First-principles data

Crystal, System, Theory, Remark, Result
non-crystalline In-Zn oxide of metal composition In:Zn = 1:5, "O atom (bonded to 2 In and 2 Zn; 2.96 Å from the defect) at an O vacancy holding two H (charge 0; as two H on metals; the missing O was bonded to 4 Zn; nearest metals Zn at 1.7 Å, Zn at 2.0 Å, Zn at 2.1 Å, Zn at 2.6 Å and In at 3.1 Å)", r²SCAN, such values missed their lab check; a learned potential made the glass, electric quadrupole coupling constant C_Q of the O-17 nucleus 2.27 MHz; asymmetry parameter η of the electric field gradient tensor 0.61
amorphous phase of In-Ga-Zn-O with 2:1:2 cation stoichiometry, "Zn atom (bonded to 4 O at 1.86 to 2.02 Å), pristine, quenched model 6", HSE06 on r2SCAN geometries, such values missed their lab check; a learned potential made the glass, electric quadrupole interaction constant C_Q(⁶⁷Zn) -24.3 MHz